DFT results

Experiment gives TiAl3 (I4/mmm) a formation enthalpy of -146.44 kJ/mol (298 K). According to r2SCAN, L12 TiAl3 (Pm-3m, No. 221) has an energy of formation of -0.42 eV per atom.

When MnCo2Sn (L21) is measured, the saturation moment per atom is 1.27 μB (spontaneous magnetisation at 4.2 or 5 K). According to r2SCAN, the Mn-Co-Sn compound MnCo2Sn (P4/mmm, No. 123) has a net moment of 1.29 μB per atom.

At the r2SCAN level, MgGeSbAs (I2_12_12_1, No. 24) (superlattice period 3 + 3) shows a mean electron mass of 0.09 electron masses.

At the SevenNet-0 (machine-learned potential) level, the V-Cr-W compound VCrW6 (Pmmn, No. 59) (superlattice period 2 + 2) shows a bulk modulus of 290 GPa.

At the r2SCAN level, FeCo2Ir2ZnGa2 (P4mm, No. 99) (superlattice period 1 + 1) shows a net moment of 0.64 μB per atom.

According to PET-OMat-S (machine-learned potential), barium gold aluminum arsenide (Ba2Au3Al4As) (P-4m2, No. 115) has a volume of 23.1 Å³ per atom.

According to rev-vdW-DF2, a 2D sheet of ZrSeHI (parallel-stacked bilayer, Se on top of H) has a binding energy of the two layers of 0.288 J/m².

According to r2SCAN, scandium tantalum iridium antimonide (ScTaIr2Sb2) (Pmn2_1, No. 31) has a volume of 20.4 Å³ per atom.